Simulation summary

r2SCAN+rVV10 gives tetragonal Ag2MgSe4Sn (space group #121) a distance to the next valence band of 0.00 eV.
r2SCAN meta-GGA predicts that tetragonal Au2Rb5Te (space group #140) has a states at the Fermi level per eV per atom of its element (Au 5d) of 0.012, a states at the Fermi level per eV per atom of its element (Te 5s) of 0.070 and a states at the Fermi level per eV per atom of its element (Te 5p) of 0.28.
r2SCAN meta-GGA gives Pb2OBrF (space group Cmme) a formation energy of -1.69 eV/atom.
r2SCAN meta-GGA predicts that orthorhombic Ce4O4Se3 (space group #38) has an electrons per atom (filled shells, Ce 5d) of 1.3, a band centre from the Fermi level (filled shells, Ce 5d) of -4.82 eV, an electrons per atom (filled shells, Ce 4f) of 1.2, a band centre from the Fermi level (filled shells, Ce 4f) of -0.55 eV, an electrons per atom (filled shells, O 2p) of 4.7 and a band centre from the Fermi level (filled shells, O 2p) of -4.75 eV.
r2SCAN meta-GGA predicts that tetragonal In3IrSc4 (space group #123) has a reflectance (450 nm) of 47 %, a reflectance (550 nm) of 49 %, a reflectance (633 nm) of 48 % and a reflectance (650 nm) of 48 %.
r2SCAN+rVV10 gives rhombohedral As4La8PS3 (space group #166) an absorption of a small sphere in water (400 to 700 nm) of 9.7 μm²/μm³ and an absorption of a small sphere in water (700 to 1350 nm) of 17 μm²/μm³.
r2SCAN+rVV10 shifted to the HSE06 gap predicts that NdPmBr3 (space group C2/m) (remark: 4f levels left out) has a calculated onset above band gap of 0.16 eV, an onset of direct absorption at 10 per μm of 1.32 eV, a direct absorption at 589 nm of 26 per μm and an efficiency of an ideal solar cell 0.5 μm thick by direct absorption of 26.3 %.
r2SCAN+rVV10 gives hexagonal Rb6ScSe4 (space group #186) a formation energy of -1.40 eV/atom.